{"formula": "TaSi₂", "sg": "P6₂22, No. 180", "case": "point defect Re_Si", "xc": "optB86b-vdW on r²SCAN geometries", "remark": "not checked against measurements", "heat of solution of rhenium (references: bulk Re and bulk Si) [eV]": 2.24}
{"formula": "ZrC", "sg": "Fm3̄m, No. 225", "case": "point defect Bi_Zr, chemical-potential range limited by precipitation of the pure elements or by vacancies forming spontaneously, without other compounds as competing phases", "xc": "RPBE on r²SCAN geometries", "remark": "not checked against measurements", "Bi impurity formation energy in the Zr-rich limit, referenced to bulk Bi [eV]": 6.60, "Bi impurity formation energy in the C-rich limit, referenced to bulk Bi [eV]": 5.72}
{"formula": "single interstitial Na atom in a-Mo₂C", "case": "relaxed from the largest voids, site-averaged", "xc": "RPBE on r²SCAN geometries", "remark": "not checked against measurements; a learned potential made the glass", "solution energy with bulk sodium as the reference state [eV]": 3.00}
{"formula": "Pd₂Si", "sg": "P6̄2m, No. 189", "case": "point defect Al_Pd, lowest-energy inequivalent site, rich limits bounded by the elemental phases or spontaneous vacancy formation, competing compounds not considered", "xc": "PBEsol on r²SCAN geometries", "remark": "not checked against measurements", "Al impurity formation energy in the Pd-rich limit, referenced to bulk Al [eV]": 0.43, "Al impurity formation energy in the Si-rich limit, referenced to bulk Al [eV]": -0.71}